Calculations on BiMnSbS₄ (131) (Cmc2₁, No. 36) with r2SCAN+rVV10 yield a surface energy of 0.49 J/m2. Calculations on thorium nitride fluoride (R3̄m, No. 166) with r2SCAN+rVV10 yield a shear modulus of 61 GPa and a Young's modulus of 158 GPa.